Calculated properties

the reaction Al(N(CH3)2)I* → Al(N(CH3)2)* + I* on Al/Cu-terminated θ-CuAl2(101) was studied in RPBE//rev-vdW-DF2 (remark: this method puts whole depositions too far uphill), where its ΔEr (each adsorbed species calculated separately) equals 0.05 eV.
Within r2SCAN+rVV10//rev-vdW-DF2, N2H4* → NH2NH* + H* on Ir(211) precovered with 12.8 F/nm² (1.09 nm² cell) (remark: not checked against measurements; the layer rearranges into a higher form than its reference, and a lower one may exist) is found to have a ΔEr (each adsorbed species calculated separately) of 1.20 eV.
Within r2SCAN+rVV10//rev-vdW-DF2, the reaction Co(CH3N(CH3)CH2CHN(CH3)CH3)Cl* → CoCl* + CH3N(CH3)CH2CHN(CH3)CH3* on Co(0001) (remark: this method puts whole depositions too far uphill) is found to have a ΔEr (each adsorbed species calculated separately) of 0.12 eV.
Within r2SCAN+rVV10//rev-vdW-DF2, the reaction AlBr2* → AlBr* + Br* on Al-terminated D023-ZrAl3(110) (remark: this method puts whole depositions too far uphill) is found to have a ΔEr (each adsorbed species calculated separately) of 0.01 eV.
The reaction Br* + H* → HBr(g) (recombinative desorption) at the two atoms of one dimer (C-Br and C-H) on otherwise H-covered diamond(001)-2×1 (1.01 nm² cell) was studied in rev-vdW-DF2//r2SCAN+rVV10 (remark: not checked against measurements; the surface rearranged as it relaxed), where its energy change of reaction, final state = separated products equals 3.06 eV.
Within RPBE//r2SCAN+rVV10, the etch step (*Ge)(*Si)SiF2 + F(g) → (*Ge)SiF3 + *Si• (F• breaking the Si-Si back bond; once the site has reacted with 1 F2; Ge in place of one of the site's Si neighbours) on Si(100)-(2×1), with one F on each dimer atom (1.18 nm² cell) (remark: not checked against measurements; the path was followed in a higher electronic state) is found to have an energy of the product relative to the separated reactants of -3.78 eV.
the reaction CN* → C* + N* on Al/Co-terminated CoAl(110) precovered with 6.6 Al(CH3) per nm² (0.91 nm² cell) was studied in rev-vdW-DF2 (remark: not checked against measurements; the program warned about an electronic state), where its ΔEr (each adsorbed species calculated separately) equals 0.64 eV.
Within rev-vdW-DF2, Ta(CH3)Cl2* → Ta(CH3)Cl* + Cl* on the N-terminated ε-TaN(10-11) surface (remark: this method puts whole depositions too far uphill) is found to have a ΔEr (each adsorbed species calculated separately) of -0.55 eV.
CH4* ⟶ CH3* + H* on a 5.2 nm⁻² CH3-precovered, Si-terminated NiSi2(111) surface (1.15 nm² cell) was studied in r2SCAN+rVV10//rev-vdW-DF2 (remark: not checked against measurements), where its ΔEr (each adsorbed species calculated separately) equals -0.29 eV.
Within HSE06-D3(BJ)//r2SCAN+rVV10, the reaction GaCl2* → GaCl* + Cl* (decomposition of an adsorbed fragment; the group's Cl moves to a surface Al atom that is three or more bonds from its site, and its Ga atom bonds to a surface N atom that is two bonds from its site) at two bonded surface atoms (Al-H and N-GaCl2) on (10-10) surface of AlN, otherwise clean (1.23 nm² cell) (remark: not checked against measurements; the initial surface has a lower form; the surface rearranged as it relaxed) is found to have an energy of reaction of -0.54 eV.
the reaction NH* → H* + N* on Si-terminated HfSi(210) (axes b < c < a) was studied in RPBE//rev-vdW-DF2 (remark: not checked against measurements), where its ΔEr (each adsorbed species calculated separately) equals 0.45 eV.
Within r2SCAN+rVV10//rev-vdW-DF2, the reaction Al(CH3)* → Al* + CH3* on Al/Ir-terminated IrAl(110) precovered with 9.8 Al per nm² (1.02 nm² cell) (remark: this method puts whole depositions too far uphill; an adsorbed state may be short-lived; the search may have missed a lower arrangement of the layer) is found to have a ΔEr (each adsorbed species calculated separately) of -0.20 eV.
Within HSE06-D3(BJ)//r2SCAN+rVV10, the reaction H2(g) + Cl* → H* + HCl(g) (exchange with a surface group; the molecule's H atom bonds to the surface group's Cl atom, and the rest of the molecule stays on the surface) at a surface Ga atom on (110) surface of GaP, otherwise clean (a neighbouring P bears H, 1.25 nm² cell) (remark: not checked against measurements) is found to have a reaction energy from separated reactants to separated products of 1.08 eV, a reaction energy from isolated reactants to adsorbed products (before desorption) of 0.52 eV and an energy change on desorption of the product molecule (adsorbed → gas) of 0.55 eV.
the reaction HI* → H* + I* on Rh(111) precovered with 7.0 Cl per nm² (1.01 nm² cell) was studied in r2SCAN+rVV10//rev-vdW-DF2 (remark: not checked against measurements; an adsorbed state may be short-lived; the slab's lower magnetic state isn't used), where its ΔEr (each adsorbed species calculated separately) equals -0.97 eV.
Within HSE06-D3(BJ)//r2SCAN+rVV10, the etch step (*N)3Si(NH2) + HF(g) + NH3(g) → (*N)2SiF(NH2) + *NH + NH3(g) (HF breaking the Si-N back bond, with NH3 as the proton's relay) on non-crystalline Si3N4 with surface concentrations [NH2] = 4.3 nm⁻² and [NH] = 4.3 nm⁻² (at the Si that starts bonded to N at 1.73, N at 1.73, N at 1.79 and N at 1.79 Å, whose 1.79 Å bond breaks, 1.16 nm² cell) (remark: not checked against measurements; its edge-sharing tetrahedra may be unusually reactive; one patch of a glass that a learned potential made; one site of one small amorphous model; other bonds change too; the product has a lower form; the surface is metastable, as it has a lower form) is found to have a reaction energy from separated reactants to separated products of -0.39 eV and a reaction energy from separated reactants to adsorbed products of -0.71 eV.
the surface step Pt(CH2CHCH2)* + H* → Pt* + CH3CHCH2* on the Pt(111) surface was studied in r2SCAN+rVV10//rev-vdW-DF2 (remark: this method puts whole depositions too far uphill), where its ΔEr (each adsorbed species calculated separately) equals 0.57 eV.
Within r2SCAN+rVV10, the etch step *ReCl2 + *Cl → ReCl3(g) (the Re is an adatom, and takes Cl from the terrace) on Re(0001) with 3.8 Cl/nm² on the terrace (1.05 nm² cell) (remark: not checked against measurements; the open-shell product is less sure) is found to have a reaction energy with the separated products as the final state of 6.26 eV and an energy of the desorbed gaseous product relative to its adsorbed state of 5.39 eV.
Within rev-vdW-DF2 on r2SCAN+rVV10 geometries, the reaction La-O + H2O → La-OH + H-O of one molecule with one La-O bond in amorphous La2O3 (mean over 2 typical bonds) (remark: the same calculation in r2SCAN+rVV10 missed its lab check on reaction energies; a learned potential made the glass; the search is unsure in glasses with a metal; many such bonds gave no path; at some sites the attacked bond doesn't fully break; at some sites the search may have missed a lower form) is found to have an energy of the product minus that of the free molecule plus the empty glass of -0.91 eV.
The reaction Ga(C2H5)2* → GaC2H5* + H* + C2H4(g) (β-hydride elimination; the group's β H atom goes to a surface Ga atom that is three or more bonds from its site) at two bonded surface atoms (Ga-H and Sb-Ga(C2H5)2) on otherwise clean GaSb(110) (1.58 nm² cell) was studied in r2SCAN+rVV10 (remark: not checked against measurements), where its energy change of reaction, final state = separated products equals 1.49 eV, its reaction energy with products still adsorbed equals 0.86 eV and its energy needed to release the adsorbed product into the gas phase equals 0.63 eV.
Within r2SCAN+rVV10//rev-vdW-DF2, the reaction SiCH3* → CH3* + Si* on Si-terminated TaSi2(10-12) precovered with 11.8 Si per nm² (1.53 nm² cell) (remark: not checked against measurements; the surface itself rearranges) is found to have a ΔEr (each adsorbed species calculated separately) of -0.39 eV.
Within HSE06-D3(BJ)//r2SCAN+rVV10 with a ωB97M-V cluster correction, the etch step (*Ge)2(*GeBr)GeBr + F(g) → (*Ge)2GeBrF + *GeBr• (F• breaking the Ge-Ge dimer bond) on Ge(100)-(2×1):Br with one Br on each dimer atom (1.28 nm² cell) (remark: not checked against measurements) is found to have an energy of the product relative to the separated reactants of -2.73 eV.
Within rev-vdW-DF2, CH3CH2OH* → CH3CHOH* + H* on Ru(0001) precovered with 1.3 dmpd nm⁻² (1.59 nm² cell, dmpd: 2,4-dimethylpentadienyl) (remark: not checked against measurements) is found to have a ΔEr (each adsorbed species calculated separately) of -0.18 eV.
Within RPBE//rev-vdW-DF2, the reaction AlH(CH3)2* → Al(CH3)2* + H* on Al-terminated γ-TiAl(110) precovered with 4.4 N(CH3)2 per nm² (1.37 nm² cell) (remark: this method puts whole depositions too far uphill; the layer rearranges into a higher form than its reference, and a lower one may exist; an adsorbed state may be short-lived) is found to have a ΔEr (each adsorbed species calculated separately) of -1.12 eV.
the reaction TiCpCl3* + Si* → TiCpCl2* + SiCl* on Si/Ti-terminated C54-TiSi2(131) (axes a < b < c) was studied in optB88-vdW//rev-vdW-DF2 (remark: this method puts whole depositions too far uphill), where its ΔEr (each adsorbed species calculated separately) equals -0.46 eV.
Within RPBE//rev-vdW-DF2, the decomposition of surface-bound SiCl2F to surface-bound SiClF and Cl on Si-terminated ZrSi2(021) (c < a < b) (remark: not checked against measurements) is found to have a ΔEr (each adsorbed species calculated separately) of -0.61 eV.
the elementary step SiH2I2* → SiHI2* + H* on CoSi2(111) (Si termination) with N,N'-diisopropylacetamidinate pre-adsorbed at 1.3 per nm² (1.49 nm² cell, iPr-amd: N,N'-diisopropylacetamidinate) was studied in rev-vdW-DF2 (remark: not checked against measurements), where its ΔEr (each adsorbed species calculated separately) equals -0.92 eV.
Within rev-vdW-DF2, the reaction SiCl* + H* → HCl* + Si* on Si-terminated tetragonal MoSi2(112) precovered with 14.5 O per nm² (1.24 nm² cell) (remark: not checked against measurements; the surface itself rearranges; the layer rearranges into a higher form than its reference, and a lower one may exist; the layer has a lower arrangement that the search missed; may include a further rebuilding of the surface) is found to have a ΔEr (each adsorbed species calculated separately) of 1.62 eV.
Within rev-vdW-DF2, Hf(NH3)Cl2* → Hf(HCl)(NH2)Cl* on Hf/N-terminated HfN(100) (remark: this method puts whole depositions too far uphill) is found to have a ΔEr (each adsorbed species calculated separately) of 1.56 eV.
BH3* + Cl* -> BH2* + HCl* on W (110) was studied in r2SCAN+rVV10//rev-vdW-DF2 (remark: not checked against measurements), where its ΔEr (each adsorbed species calculated separately) equals 2.25 eV.
The reaction PH2* → PH* + H* (decomposition of an adsorbed fragment; the group's H moves to a surface Al atom that is two bonds from its site, and its P atom bonds to a surface As atom that is three or more bonds from its site) at two bonded surface atoms (Al-PH2 and As-H) on (110) surface of AlAs, otherwise clean (1.36 nm² cell) was studied in HSE06-D3(BJ)//r2SCAN+rVV10 (remark: not checked against measurements), where its energy of reaction equals 0.71 eV and its reaction energy (to the product, at the best site found) equals 0.47 eV.
Within rev-vdW-DF2 on r2SCAN+rVV10 geometries, the reaction Ge-O + NH3 → Ge-NH2 + H-O of one molecule with one Ge-O bond in amorphous GeO2 (at one 1.77 Å bond picked as typical, with the attacked Ge bonded to 4 O, and the leaving O to 2 Ge at an angle of 113° to the bond) (remark: the same calculation in r2SCAN+rVV10 missed its lab check on reaction energies; a learned potential made the glass; other bonds change too; the attacked bond doesn't fully break) is found to have an energy of the product minus that of the free molecule plus the empty glass of 0.28 eV.
Within rev-vdW-DF2 on r2SCAN+rVV10 geometries, the reaction Hf-O + NH3 → Hf-NH2 + H-O of one molecule with one Hf-O bond in amorphous phase of HfAl2O5 (at one 2.12 Å bond picked as typical, with the attacked Hf bonded to 6 O, and the leaving O to 2 Al and 1 Hf at angles of 117° and 132° to the bond) (remark: the same calculation in r2SCAN+rVV10 missed its lab check on reaction energies; a learned potential made the glass; other bonds change too; the search is unsure in glasses with a metal; the attacked bond doesn't fully break) is found to have an energy of the product minus that of the free molecule plus the empty glass of 2.03 eV.